formula & case & method & remark & result \\
\hline
pair of neutral Na and Ag atoms in vacuum & pair energy minus the sum of the isolated-atom energies, lowest state found & scalar-relativistic Hartree-Fock & not checked against measurements & interaction energy (0.5 Å apart) 1013.6 eV; interaction energy (0.6 Å apart) 573.6 eV; interaction energy (0.7 Å apart) 344.2 eV; interaction energy (0.8 Å apart) 216.0 eV; interaction energy (0.9 Å apart) 140.1 eV; interaction energy (1 Å apart) 92.36 eV \\
α-quartz SiO2(0001) surface at a geminal hydroxyl coverage of 9.7 nm⁻² & surface O atom (bonded to H and Si, and to Al of the adsorbate; donating an H bond to O; 0.1 Å below the adsorbate-free surface's top heavy atom) beside intact adsorbed AlMe2Cl, areal coverage of 0.70 per square nanometer & r2SCAN on r2SCAN+rVV10 geometries & - & Bader charge of O (ground state) -1.58 e; Bader charge of O (with the core hole, counting its charge) -0.93 e \\
cubic AlSb & Zn interstitial defect (Zn_i) & r2SCAN+rVV10 with HSE06 band edges & a charge may not be stable; a lower state may be missing; spin-orbit coupling matters here, and is left out & transition level above valence band (+2/+1) 0.20 eV; transition level below conduction band (+2/+1) 1.56 eV \\
m-HfO2 & Co dopant on a Hf site (Co_Hf), charge -1, spin 2, about C1 symmetry, nucleus: O with 1 Co at 1.92 Å and 2 Hf at 2.04 to 2.12 Å, 1.92 Å from the atom with the most spin & HSE & - & net p spin on the atom (in its PAW sphere) 0.157 electrons \\
InGaZnO4 in the amorphous state & O atom (bonded to 2 In, 1 Ga and 1 Zn; to 2 In and 1 Zn without the defect; 3.41 Å from the defect) at interstitial H (charge +1; as a hydroxyl; nearest metals Ga at 2.3 Å, Zn at 2.6 Å, In at 2.8 Å, In at 2.9 Å and In at 3.0 Å) & r²SCAN & not checked against measurements; a learned potential made the glass; includes a lasting rearrangement of the glass; without the cell's charged background, about 0.2 eV higher per unit of positive charge; with the core hole its sign may differ & initial-state O 1s binding-energy shift (relative to its element's mean in the defect-free film) -0.27 eV; initial-state O 1s binding-energy shift (relative to the same atom without the defect) 0.79 eV \\
adsorbed Al(N(CH3)2)I on Al3Ti(110) with Al termination & - & RPBE//rev-vdW-DF2 & the same calculation in rev-vdW-DF2 missed its lab check & formation energy (against Al(s), CH4(g), NH3(g), HI(g) and H2(g)) -0.02 eV \\
zincblende InAs & S dopant on an As site (S_As), N_defect = 1e20 cm^-3, charge state +1, free-carrier scattering omitted & PBEsol (partly with r2SCAN force constants) + T-matrix and Boltzmann transport & the same calculation in r2SCAN missed its lab check on dopants that give free carriers; the defect's scattering is probably a little low; the host's gap nearly or wholly closes in this functional & lattice thermal conductivity at 300 K (free paths limited by boundaries to 20 nm) 2.92 W/(m K); lattice thermal conductivity at 300 K (free paths limited by boundaries to 100 nm) 6.08 W/(m K); lattice thermal conductivity at 300 K (free paths limited by boundaries to 1000 nm) 11.8 W/(m K) \\
SiO adsorbed on the Si-terminated (10-11) surface of hexagonal MoSi2 & - & detailed balance with unit sticking on RPBE//rev-vdW-DF2 & the same calculation in rev-vdW-DF2 missed its lab check on binding energies & log10 of the desorption rate constant in s⁻¹ (200 °C) -4.1; log10 of the desorption rate constant in s⁻¹ (300 °C) -0.5; log10 of the desorption rate constant in s⁻¹ (400 °C) 2.0 \\
reaction of SiH2(SiH3)-SiH3 with H2O2/HCl in water (Si-Si bond oxidation, silicon cluster model) & concerted oxidation pathway, 3 extra explicit waters, 1 mol L⁻¹ pre-associated etchant & PBE0-D3(BJ)/SMD//B3LYP-D4 & this method missed its lab check; the change with temperature is unreliable & log10 of the Eyring rate per bond in s⁻¹ (80 °C, 1 mol/L of preassociated etchant) -7.2 \\
the gas-phase silylation Pt(CH2CHCH2)2 + SiH4 → Pt(CH2CHCH2)(SiH3) + CH3CHCH2 & - & transition-state theory with Eckart tunneling on ωB97M-V//ωB97X-D3(BJ) & not checked against measurements; part of the path wasn't followed, so the barrier may be higher; the pair may be trapped as a complex & log10 of the rate constant in cm³ molecule⁻¹ s⁻¹ (100 °C, high-pressure limit) -18.0; log10 of the rate constant in cm³ molecule⁻¹ s⁻¹ (200 °C, high-pressure limit) -16.8; log10 of the rate constant in cm³ molecule⁻¹ s⁻¹ (300 °C, high-pressure limit) -15.9; log10 of the rate constant in cm³ molecule⁻¹ s⁻¹ (400 °C, high-pressure limit) -15.3 \\
reaction Ru(Cp)* + H* → Ru* + CpH* on Al-terminated RuAl(100) & - & r2SCAN+rVV10//rev-vdW-DF2 & the same calculation in rev-vdW-DF2 missed its lab check; the path may rise further; only an estimate, as no saddle converged & activation barrier from the separately adsorbed reactants 2.40 eV \\
unsupported 4-cation-layer Hf0.5Zr0.5O2 (010) slab cleaved from the centrosymmetric orthorhombic Pbcn phase & indexed with a = 4.9 Å, b = 5.7 Å, c = 5.2 Å, alternating Hf/Zr layers, no adsorbates & r2SCAN+rVV10 & not checked against measurements & surface stress along the cell's 4.95 Å edge (positive if tensile) 1.17 N/m; surface stress perpendicular to the cell's 4.95 Å edge (positive if tensile) 3.26 N/m; magnitude of the shear surface stress along the cell's 4.95 Å edge 4.73 N/m \\